Calculated properties

[r²SCAN] O vacancy with added OH near the interface of SiO2 on Si(001) (model 2), 0.8 Å into the Si from interface 1 (remark: one site in one model; a metastable level in HSE06; a lower structure may be missing; the same calculation in HSE06 missed its lab check): defect level (0/-1) above EV of silicon = 0.69 eV